First-principles data

Q: What does RPBE//rev-vdW-DF2 give for the reaction CH2NH* → CH2N* + H* on Ru/Si-terminated CsCl-type RuSi(110)?
A: The activation barrier from the adsorbed reactant is 0.97 eV and the energy of the transition state relative to the gas-phase reactant is 0.58 eV.

Task: estimate the PBE0-D3(BJ)/SMD//B3LYP-D4 with no outer waters result for the aqueous conversion of [As(C6H4O2)(OH)4]⁻ (octahedral, singlet, ligand bound by 2 phenolic O) to [AsO2(C6H5O2)(OH)]⁻ (tetrahedral, singlet, ligand bound by 1 phenolic O, protonated at phenolic O) (balanced by liquid water; ligand, in any protonation state: catecholate) (remark: not checked against measurements).
Answer: standard Gibbs energy change at 25 °C 8.3 kJ/mol

Q: What does DFT (r2SCAN) give for Ti at the Rh(111)/β-Si₃N₄(0001) coincidence interface (most stable interstitial site, 1.56 nm² per solute atom, 25:3 coincidence of surface unit cells, 30° in-plane rotation, strain in Si₃N₄ of 2% and 2%) (remark: not checked against measurements; an idealized interface, with no sites tried inside the Si3N4)?
A: The segregation energy from a substitutional site in bulk Rh (negative if bound) is -0.24 eV.

Task: estimate the DFT (LDA) result for wurtzite GaN co-doped with Mg (4.17% of cation sites) and Ta (2.08% of cation sites) (zero stress, one Ga₄₅Mg₂TaN₄₈ special quasirandom structure (SQS), single-domain) (remark: not checked against measurements).
Answer: piezoelectric constant e33 0.89 C/m², piezoelectric constant e31 -0.47 C/m², piezoelectric constant e15 -0.32 C/m² and piezoelectric constant e31,f of a clamped film -0.71 C/m²

Q: What does transition-state theory on HSE06-D3(BJ)//r2SCAN+rVV10 with a CCSD(T) cluster correction give for the reaction H(g) + Cl* → HCl(g) (abstraction by a radical) at a surface Ge atom next to Si on Cl/Si(001)-(2×1) (2.36 nm² surface cell) (remark: r2SCAN+rVV10 missed its lab check on barriers)?
A: The log10 of the rate of crossing the barrier in s⁻¹ (from the gas at 1 Torr, per free site, 400 °C) is 4.2, the log10 of the rate of crossing the barrier in s⁻¹ (from the gas at 1 Torr, per free site, 600 °C) is 4.7, the log10 of the rate of crossing the barrier in s⁻¹ (from the gas at 1 Torr, per free site, 800 °C) is 5.0 and the log10 of the rate of crossing the barrier in s⁻¹ (from the gas at 1 Torr, per free site, 1000 °C) is 5.2.

Q: What does harmonic transition-state theory on RPBE//rev-vdW-DF2 give for the conversion of adsorbed CH₃C(O)CHCHCHCH and adsorbed oxygen into adsorbed CH₃C(O)CHCHCHC and adsorbed OH on Rh(211)?
A: The log10 of the forward rate constant in s⁻¹ (200 °C, per site at unit coverages) is 6.4, the log10 of the forward rate constant in s⁻¹ (300 °C, per site at unit coverages) is 7.6, the log10 of the forward rate constant in s⁻¹ (400 °C, per site at unit coverages) is 8.4 and the log10 of the backward rate constant in s⁻¹ (300 °C, per site at unit coverages) is 0.6.

Task: estimate the r2SCAN ΔSCF on r2SCAN+rVV10 geometries result for a surface Ir atom (bonded to H and 9 Ir; 0.1 Å above the adsorbate-free surface's top heavy atom) beside adsorbed atomic H on pristine Ir(111) (at a coverage of 0.98/nm²).
Answer: core-level Ir 4f7/2 binding energy (from the Fermi level, calibrated to one measured line) 60.55 eV, core-level Ir 4f7/2 binding-energy shift (relative to the substrate's own line) -0.26 eV, initial-state part of the Ir 4f7/2 shift (relative to the substrate's own line) -0.43 eV and final-state (screening) part of the Ir 4f7/2 shift (relative to the substrate's own line) 0.17 eV

Q: What does optB88-vdW//rev-vdW-DF2 give for the reaction 5/2 RuSi(s) + [RuF5]2(g) → 9/2 Ru(s) + 5/2 SiF4(g) (remark: this method missed its lab check, putting depositions too far uphill)?
A: The electronic reaction energy is -16.63 eV, the reaction free energy with each gas at 1 bar (200 °C) is -17.57 eV, the reaction free energy with each gas at 1 bar (300 °C) is -17.76 eV and the reaction free energy with each gas at 1 bar (400 °C) is -17.94 eV.